Within SCAN, a (110)-oriented slab of tungsten disilicide (≈11-Å-thick layer) is found to have a calculated energy band gap of 0.00 eV.
A neutral silicon vacancy (site 8 of 9) in Si9C (#160) (supercell size: 40 atoms) was studied in GGA-PBE, where its DOS within ~0.4 eV of EF equals 0.155 states/eV per atom.
The (11-20) surface of PbSb2O6-type CaSb2O6 (P-31m) (10.6 Å film) was studied in r²SCAN, where its average nearest-neighbor distance equals 1.992 Å, its distance between the top and bottom atomic planes of the slab equals 9.835 Å and its shortest interatomic distance equals 1.849 Å.
A (11-20)-oriented surface of Al2PAs (#160) (9.9-Å-thick slab) was studied in GGA-PBE, where its surface formation energy equals 0.78 J m⁻².
A freestanding sheet of H4SnN2F2 (#12) (1 monolayer) was studied in r²SCAN, where its ionization potential equals 6.29 eV.
Within TASK, N substituting for O (next to 2 Si and 1 Sn) in SnSi3O8 (Cmmm) (12.5% N) is found to have a net spin magnetic moment per cell of 1 μ_B and a maximum spin magnetic moment on a single atom of 0.330 μ_B.
A (0001)-oriented surface of AuAg3 (#194) (9.6-Å-thick slab) was studied in GGA-PBE, where its WF equals 4.56 eV.
A neutral fluorine vacancy in chromium trifluoride (#167) (supercell size: 32 atoms, chemical potential limit: Cr-rich) was studied in GGA-PBE, where its ΔEf equals 0.94 eV.
Within GGA-PBEsol, bismuth replacing arsenic in NbSiAs (#129) (sublattice concentration 1/8) is found to have a DOS within ~0.4 eV of EF of 0.250 states/eV per atom.
FeCoPd2 (#47) was studied in GGA-PBE, where its mean atomic volume equals 13.6 Å³ per atom.
Within PBE+D3(BJ), a freestanding sheet of Bi3SbSe2Te4 (#8) (2-layer) (remark: doubtful) is found to have a CBM depth below vacuum of 5.03 eV.
Within GGA-PBEsol, a neutral V vacancy in tetragonal scheelite BiVO4 (I41/a) (24-atom cell) is found to have a net spin magnetic moment per cell of 0.998 μ_B and a maximum spin magnetic moment on a single atom of 0.147 μ_B.
Within PET-OMAD-S (machine-learned potential), a neutral nitrogen vacancy (next to 2 Nb and 4 Zr) in ZrNbN2 (#51) (32-atom cell, chemical potentials of the pure elements) is found to have a ΔEf of 2.97 eV.
Within GGA-PBE, Li substituting for Mg in MgIn (Cmmm) (under -2% of biaxial strain in the (110) plane ({100} on the underlying cubic axes), 1 in 16) is found to have a length of lattice vector a of 4.516 Å, a b of 4.704 Å, a c-axis length of 4.343 Å, an average bond length at the dopant site (12 nearest neighbors) of 3.172 Å and a per-atom volume change ΔV/V0 of -0.442 %.
A neutral manganese vacancy in ilmenite-type manganese metastannate (supercell size: 40 atoms) was studied in GGA-PBE, where its calculated energy of the lowest unoccupied state relative to the highest occupied state equals 0.000 eV.
A neutral sulfur vacancy (site 1 of 5) in Cd4HgS5 (#8) (supercell size: 30 atoms) was studied in GGA-PBE, where its average displacement of first-nearest-neighbor atoms away from the defect site equals -0.256 Å and its largest displacement of a host atom equals 0.590 Å.
Within GGA-PBEsol, Ba2ZnAsBi (#46) is found to have a mean atomic volume of 33.1 Å³ per atom.
Within PET-MAD-S 1.6 (machine-learned potential), a neutral arsenic-on-aluminum antisite (next to 2 As and 2 Sb) in GaAl4As3Sb2 (#8) (30-atom cell, chemical potentials of the pure elements) is found to have a ΔEf of 1.93 eV.
Copper replacing zinc in ZnAg3 (#194) (16.7% Cu-doped) was studied in r²SCAN (remark: doubtful), where its DOS within ~0.4 eV of EF equals 0.252 states/eV per atom.
Within rSCAN, indium replacing lead in PbSnTe2 (#51) (25% In-doped) is found to have a DOS within ~0.4 eV of EF of 0.185 states/eV per atom.
Chlorine replacing boron in YB2C2 (#12) (sublattice concentration 1/12) was studied in SCAN, where its DOS within ~0.4 eV of EF equals 0.119 states/eV per atom.
A (010)-oriented surface of beta-NaFeO2-type lithium gallium sulfide (11.8-Å-thick slab) was studied in LDA, where its ionization potential equals 6.55 eV.
A (100)-oriented surface of Hf3Ge2 (#127) (10.6-Å-thick slab) was studied in r²SCAN, where its WF equals 3.88 eV.
Within GGA-PBEsol, a neutral Cd vacancy (site 1 of 2) in BaSrCd4P4 (C2/m) (30-atom cell, from the pure elements) is found to have a ΔEf of 2.31 eV.